Simulation summary

Crystal  Space group  Functional  Result
Mg5TaPt6  Cmmm  r²SCAN  volume 15.9 Å³ per atom
NaCuHfS3  Cmcm  r²SCAN  mean Bader basin volume (Na) 9.7 Å³; mean Bader basin volume (Cu) 12.3 Å³; mean Bader basin volume (Hf) 12.2 Å³; mean Bader basin volume (S) 27.2 Å³
orthorhombic AgAu₃Zn₈  Fmmm  r²SCAN  unscreened plasma energy of free electrons 7.84 eV; least unscreened plasma energy over polarisations 6.90 eV; lowest plasmon 8.05 eV; plasmonic quality −ε1/ε2 at 633 nm 1.3; sunlight absorbed by an opaque piece 20 %; daylight through a 10 nm film 28 %
trigonal Rh₂Ti₄S₉  P3̄c1  r²SCAN  energy of formation -1.24 eV per atom